First-principles data

Task: estimate the HSE result for NaInI2 in R-3m.
Answer: theoretical direct band gap 2.84 eV

Task: estimate the HSE result for Sr3Sn4Se7 (strontium tin selenide) in P1.
Answer: theoretical direct band gap 1.21 eV